We ran DFT-r2SCAN on FeGaSn in Fddd and found that its volume is 18.0 Å³/atom.
We ran DFT-r2SCAN on MoV$_{3}$O$_{6}$ in R3, no. 146 and found that its shear modulus is 88 GPa and its Young's modulus is 232 GPa.